Computed values

r2SCAN ΔSCF on HSE06 geometries predicts that a Si atom (bonded to 3 O at 1.62 to 1.65 Å and 1 Si at 2.33 Å; 1.5 Å from the defect's centre; 1.7 Å into the amorphous SiO2 from the interface) at an O vacancy (charge 0; 2.5 Å into the amorphous SiO2 from the interface) in a stack of Si(111) with an overlayer of SiO2 (remark: atoms' shifts narrowly missed their lab check; one small model of the interface; the frozen core made Si's shifts 12% too large in test molecules) has an EB(Si 2p, with defect) − EB(Si 2p, same atom without defect) of -0.69 eV.
r2SCAN ΔSCF on HSE06 geometries gives a Si atom (bonded to 4 O at 1.60 to 1.65 Å; 3.0 Å from the defect's centre; 1.0 Å into the amorphous SiO2 from the interface) at an O vacancy with 2 La in place of Hf and Zr beside it (charge 0; 0.8 Å into the orthorhombic Hf0.5Zr0.5O2 from the interface) in a stack of orthorhombic Hf0.5Zr0.5O2(100)/amorphous SiO2 stack (remark: atoms' shifts narrowly missed their lab check; one small model of the interface; the alloy is an ordered stand-in; includes a wider rearrangement of the stack; atoms move off their sites; the frozen core made Si's shifts 12% too large in test molecules) an EB(Si 2p, with defect) − EB(Si 2p, same atom without defect) of 0.58 eV.
HSE06 ΔSCF predicts that a Si atom (bonded to 3 O at 1.63 to 1.64 Å; 1.5 Å from the defect's centre; 4.1 Å into the amorphous SiO2 from the interface) at an O vacancy (charge 0; 4.6 Å into the amorphous SiO2 from the interface) in a stack of SiO2/4H-SiC(1-100) stack (remark: atoms' shifts narrowly missed their lab check; one small model of the interface; the frozen core made Si's shifts 12% too large in test molecules; includes this model's interface dipole) has a Si 2p core-level shift (CLS) referenced to the average binding energy inside the 4H-SiC with the defect absent of 1.87 eV.
r2SCAN ΔSCF on HSE06 geometries gives a Si atom (bonded to 2 O at 1.62 to 1.63 Å and 2 Si at 2.37 to 2.42 Å; bonded to the added O; 0.9 Å into the Si from the interface) at a regular Si-Si bond with added O (charge 0; 0.9 Å into the Si from the interface) in a stack of Si(001) with an overlayer of Si4O5N2 (remark: atoms' shifts narrowly missed their lab check; one small model of the interface; the frozen core made Si's shifts 12% too large in test molecules) an EB(Si 2p, with defect) − EB(Si 2p, same atom without defect) of 0.64 eV.
HSE06 ΔSCF gives a Si atom (bonded to 4 O at 1.60 to 1.67 Å; 2.3 Å from the defect's centre; 1.7 Å into the amorphous SiO2 from the interface) at interstitial H (charge +1; 1.4 Å into the amorphous SiO2 from the interface) in a stack of orthorhombic HfO2(100)/amorphous SiO2 stack (remark: atoms' shifts narrowly missed their lab check; one small model of the interface; the frozen core made Si's shifts 12% too large in test molecules) a Si 2p CLS vs. mean BE inside defect-free a-SiO2 of 0.56 eV.
HSE06 ΔSCF gives a Si atom (bonded to 1 O at 1.65 Å, 1 Br at 2.25 Å, 1 Si at 2.31 Å and 1 Ge at 2.32 Å; bonded to the added Br; 0.8 Å into the Si0.75Ge0.25 from the Si0.75Ge0.25/SiO2 interface at the channel's upper face) at a Si dangling bond (backed by one Ge, one O and one Si) with added Br (charge 0; 0.2 Å into the Si0.75Ge0.25 from the Si0.75Ge0.25/SiO2 interface at the channel's upper face) in a stack of HfO2/SiO2 on s-Si0.75Ge0.25(001) (pseudomorphic to Si) (remark: atoms' shifts narrowly missed their lab check; one small model of the interface; the alloy is an ordered stand-in; the frozen core made Si's shifts 12% too large in test molecules) a Si 2p core-level shift relative to the mean binding energy inside defect-free Si0.75Ge0.25 of 1.59 eV.
HSE06 ΔSCF on r2SCAN geometries predicts that O on N's site next to Si on B's site in BN (F-43m) (charge 0, atom: Si with 1 O at 1.68 Å, 3 N at 1.73 to 1.91 Å and 1 B at 2.05 Å, part of the defect) (remark: such values missed their lab check; the frozen core may make Si's shifts 10 to 20% too large) has a Si 2p XPS chemical shift vs. Si on the B site (q = +1) of -1.74 eV.
PBEsol ΔSCF on HSE06 geometries gives a Si atom (bonded to 4 O at 1.58 to 1.77 Å; 3.1 Å from the defect's centre; 5.5 Å into the amorphous SiO2 from the interface) at an O vacancy with added H (charge +3; 4.6 Å into the amorphous SiO2 from the interface) in a stack of atomistic model 2 of the all-amorphous SiO2-on-InGaZnO4 stack (remark: atoms' shifts narrowly missed their lab check; one small model of the interface; includes a wider rearrangement of the stack; atoms move off their sites; the passivant doesn't stay bonded at the defect; a final state kept from drawing electrons into an empty level; the frozen core made Si's shifts 12% too large in test molecules) an EB(Si 2p, with defect) − EB(Si 2p, same atom without defect) of 2.33 eV, a Si 2p ΔBE, initial-state part (with defect minus without, same atom) of 2.50 eV and a final-state (screening) contribution to the Si 2p binding energy shift relative to the same atom in the defect-free structure of -0.17 eV.